PBEsol ΔSCF on HSE06 geometries predicts that an O atom (bonded to 3 Hf at 2.10 to 2.21 Å; 5.5 Å into the amorphous HfO2 from the interface) in a stack of overlayer of HfO2 on (001)-oriented InP terminated by indium atoms (remark: atoms' shifts narrowly missed their lab check; one small model of the interface) has a core-level O 1s binding-energy shift (relative to the mean line inside the amorphous HfO2) of -0.26 eV, an initial-state part of the O 1s shift (relative to the mean line inside the amorphous HfO2) of -0.20 eV and a final-state (screening) part of the O 1s shift (relative to the mean line inside the amorphous HfO2) of -0.06 eV.